Computed values

rev-vdW-DF2 run on SiCl3OC(CH3)(CHC(CH3)(O)) adsorbed on Sc/Si-terminated ScSi(010) (axes c < a < b) (remark: a lower, chelated state may have been missed) finished: change in zero-point energy upon adsorption = -0.07 eV, sum of net atomic Bader charges over the adsorbate = -1.55 e, ΔΦ_ads at an area of 1.6 nm² per adsorbate = 0.17 eV, upper end of the adsorbate's harmonic vibrational spectrum = 3040 cm⁻¹
HISS run on In dangling bond (backed by two As and two O) with added OH near the interface of Al2O3 on In-terminated InAs(001), 1.0 Å into the InAs from interface 1, the upper cation-terminated (001) face of InAs against Al2O3 (remark: one site in one model; the site was built around H, so may be tight; a lower structure may be missing; the passivant also bonds to other atoms; not checked against measurements) finished: E_bind (> 0 for bound) with respect to free OH•, E_F at VBM(InAs) = 1.65 eV, energy released on binding a free OH radical, Fermi level at the middle of the InAs band gap = 1.92 eV, OH removal energy to a free OH radical with E_F at the InAs conduction-band minimum = 2.20 eV
r2SCAN meta-GGA run on a-InGaZnO (In:Ga:Zn = 2:3:1), O atom (bonded to 3 In and 1 Zn; 3.01 Å from the defect) at interstitial H (charge -1; as a hydroxyl; nearest metals Zn at 2.4 Å, In at 2.5 Å, In at 2.5 Å, Ga at 2.7 Å and Ga at 2.7 Å) (remark: not checked against measurements; a learned potential made the glass; metals trap two of the electrons, and in HSE06 such forms are almost never as stable as charge +1; without the cell's charged background, about 0.2 eV higher per unit of positive charge; with the core hole its sign may differ) finished: initial-state O 1s binding energy relative to the average for oxygen in the defect-free film = -0.46 eV, ΔE_B(O 1s, initial state) with respect to the same site in the defect-free cell = -0.20 eV
LAK on r2SCAN geometries run on P6₃mc phase of ZnO with 1.39% of its zinc atoms replaced by niobium (5.9×10²⁰ cm⁻³), periodic array of neutral dopants, at the undoped r2SCAN lattice, site symmetry m, no spin-orbit coupling (remark: not checked against measurements; another form is close in energy, and other methods may prefer it) finished: root-mean-square matrix element for electron scattering by dopants, multiplied by the cell volume, at wavevector transfer 0.40 Å⁻¹ and 0.54 eV from the band edge = 48 eV Å³
HSE06 hybrid DFT run on interstitial O near the a-Al2O3/a-SiO2 interface, 2.0 Å into the amorphous Al2O3 from interface 1, bonded to 1 Al + 1 O at charge +1, bonded to 3 Al at charge -2 (remark: one site in one model) finished: total spin magnetic moment (q = 0) = 0.00 Bohr magnetons, shortest bond distance from the O atom, to a neighboring O, charge state 0 = 1.438 angstrom, IAO partial charge on O (charge state 0) = -0.46 e
LAK on r2SCAN geometries run on amorphous In-Ga oxide (In:Ga = 1:1), 108 O atoms, defect-free, quenched sample 6 (remark: such values missed their lab check; a learned potential made the glass) finished: mean absolute ¹⁷O quadrupolar coupling constant C_Q over all sites = 3.66 MHz, mean absolute ¹⁷O quadrupolar coupling constant C_Q over the 74 sites coordinated by 3 metal atoms = 4.27 MHz, mean absolute ¹⁷O quadrupolar coupling constant C_Q over the 34 sites coordinated by 4 metal atoms = 2.32 MHz
r2SCAN meta-GGA run on Zr segregant at the Al-terminated Cu(111)/α-Al2O3(0001) coincidence interface, one solute atom per 0.72 nm², matched at 13:4 surface cells, rotated by 13.9°, Al2O3 strained by -4.2% and -4.2% (remark: not checked against measurements; an idealized interface, with no sites tried inside the Al2O3; the cell's two interfaces act on each other across the thin layer) finished: lowest segregation energy, referenced to a substitutional site in bulk Cu (negative values favour segregation) = -2.46 eV
LAK ΔSCF on r2SCAN geometries run on amorphous In2O3, In atom (with a share of the trapped electrons; neighbours O at 2.22, 2.23, 2.23 and 2.33 Å; nearest metal In at 3.33 Å; 3.0 Å from the defect) at interstitial H (charge -1; as a hydroxyl; nearest metals In at 2.5 Å, In at 2.6 Å, In at 2.8 Å, In at 2.9 Å and In at 3.0 Å) (remark: not checked against measurements; a learned potential made the glass; it may ionize in a larger cell; metals trap two of the electrons, and in HSE06 such forms are almost never as stable as charge +1; includes a lasting rearrangement of the glass; without the cell's charged background, about 0.2 eV higher per unit of positive charge) finished: E_B(In 3d) − ⟨E_B(In 3d, defect-free film)⟩ = -0.48 eV
r2SCAN meta-GGA run on amorphous Ga-Zn oxide (Ga:Zn = 5:1), O atom (bonded to 3 Ga; 3.08 Å from the defect) at interstitial H (charge +1; as a hydroxyl; nearest metals Ga at 2.4 Å, Ga at 2.4 Å, Ga at 2.6 Å, Zn at 2.7 Å and Zn at 3.1 Å) (remark: such values missed their lab check; a learned potential made the glass) finished: ¹⁷O C_Q = 4.25 MHz, electric-field-gradient (EFG) asymmetry η = 0.28
rev-vdW-DF2 run on bare (100)-oriented MgO surface, ordered monolayer of the sulfonic acid C10H5F17O3S (R-SO3H → RSO3* + H*, R = 1H,1H,2H,2H-perfluorodecyl, H* on a surface anion), 2.84 molecules per nm², 1 per cell (remark: this kind of calculation missed its lab check; such tilts were far too large) finished: inclination of the molecular tails to the surface normal = 39 °
B3LYP-D4/C-PCM run on OH⁻ attack, with N(CH3)4⁺, on the Si-Si bond of SiH-Si in water, at a corner site of a ten-atom Si cluster capped with H that models a Si(111) surface, 3 further explicit waters, etchant at 1 mol/L, its parts already together, associative path (remark: this method missed its lab check) finished: free-energy increase ΔG at 25 °C between the two states identified by ωB97M-V as setting the barrier = 64.7 kJ mol⁻¹
harmonic transition-state theory on r2SCAN+rVV10//rev-vdW-DF2 run on the reaction Ir(acac)2* + H* → Ir(acac)* + Hacac* on Ir(211), Hacac: acetylacetone (enol), acac: acetylacetonate (remark: the same calculation in rev-vdW-DF2 missed its lab check on barriers; the saddle is only one stage's, and another may be higher; the barrier may be far too high, as the path may not begin at the reactant's lowest pose; DFT didn't follow the whole path) finished: log₁₀(k_1/s⁻¹), forward step, per site with θ = 1 for each adsorbed reactant, T = 200 °C = -4.7, log₁₀(k_1/s⁻¹), forward step, per site with θ = 1 for each adsorbed reactant, T = 300 °C = -1.6, log₁₀(k_1/s⁻¹), forward step, per site with θ = 1 for each adsorbed reactant, T = 400 °C = 0.6, base-10 logarithm of the per-site reverse rate constant in s⁻¹ at 300 °C and unit coverages = 1.5